DFT results

1. CaZrSe3 (Pnma), on the lattice of SrZrSe3: DFT (LDA) average electron effective mass 0.62 mₑ
2. In2HfBr2I4 (No. 12): hybrid DFT (HSE06) (remark: doubtful) average electron effective mass 1.06 mₑ